Simulation summary

Calculations on the gas-phase dissociative electron attachment e⁻ + TeCl(OSiMe3) → TeCl + OSiMe3⁻ with B2GP-PLYP-D3(BJ)//ωB97X-D3(BJ) (remark: not checked against measurements) yield a 0 K thermochemical threshold energy of -0.04 eV.
With ωB97M-V//ωB97X-D3(BJ), we obtain for the gas-phase dissociative ionization e⁻ + W(NtBu)(NMe2) → W(NtBu) + NMe2⁺ (rearranged) + 2 e⁻ (remark: not checked against measurements; a ground state's spin is unsure) a 0 K thermochemical threshold energy of 9.10 eV.